| formula | symmetry | case | theory | formation energy from the elements [eV/atom] | expt. |
|---|---|---|---|---|---|
| SrLaPt2Sb2 | P-3m1 | - | r²SCAN | -1.22 | - |
| ordered Cs₀.₅K₀.₅ClF | P4/mmm | spin-paired calculation | r²SCAN | -1.98 | - |
| Y2SiI | R-3m | - | r²SCAN | -1.05 | - |
| RaPb2Cl6 | P-3m1 | - | r²SCAN+rVV10 | -1.93 | - |
| CeThSb2N2 | P4mm | - | r²SCAN | -1.37 | - |
| InOI | Pmmn | - | HSE06+D3 | -1.17 | - |
| Mg₂ZnTeO₆ | P1̄ | - | r²SCAN | -2.04 | - |
| In2TeSe2 | I41md | - | PBEsol | -0.41 | - |
| NaMgPO₄ | P2₁/c | - | r²SCAN+rVV10 | -2.71 | - |
| SrAgTeF | P4/nmm | - | r²SCAN+rVV10 | -2.17 | - |
| Sr₃Zn₃Sb₄ | I4̄3d | - | r²SCAN+rVV10 | -0.76 | - |
| NaHSe | P2₁/m | - | r²SCAN+rVV10 | -0.71 | NaHSe (phase not stated): formation enthalpy -27.8 kcal/mol (298 K) |
| ordered Na₀.₅Li₂.₅Sb | R3m | - | r²SCAN | -0.64 | - |
| YNbN2 | P63/mmc | - | r²SCAN+rVV10 | -1.73 | - |
| ordered PdGa₀.₅Al₀.₅ | P4/mmm | - | r²SCAN | -0.72 | - |
| K2Cr2O7 | C2/m | - | r²SCAN | -2.00 | K2Cr2O7 (P-1): formation enthalpy -2033 kJ/mol (298 K) |
| ZnFe₇O₈ | P1̄ | - | r²SCAN+U | -1.45 | - |
| ordered Mg₀.₅Hg₀.₅O | R3̄m | - | r²SCANh | -1.68 | - |
| NaAlS2 | I-4m2 | - | r²SCAN | -1.34 | - |
| NaSeO2F | Cc | - | r²SCAN | -1.57 | - |
| Rh3PbSn2 | P-62m | - | r²SCAN | -0.40 | - |
| La₂Ga₂Br | P6₃/mmc | - | r²SCAN+rVV10 | -1.21 | - |
| δ′-NbN | P63/mmc | - | r²SCAN | -1.31 | NbN (phase not stated): formation enthalpy -56.2 kcal/mol (298 K) |
| HgMoO₄ | I4₁/amd | - | r²SCAN+D4 | -1.50 | - |
| AgMgF5 | C2/c | - | r²SCAN | -2.29 | - |
| RbAuH₂ | I4/mcm | - | r²SCAN | -0.31 | - |
| Ag3SBr3Cl | C2 | no spin | r²SCAN+rVV10 | -0.38 | - |
| BaCa(BO3)F | P-62m | - | r²SCAN | -3.32 | - |
| RhPtSn | Pnma | - | r²SCAN | -0.40 | - |
| BaPbSi₂O₆ | Fm3̄m | - | HSE06 | -2.17 | - |
| Zn₂Se₄O₉ | P2 | - | r²SCAN+rVV10 | -0.94 | - |
| Cu₃PS₄ | I4̄2m | - | r²SCAN | -0.36 | - |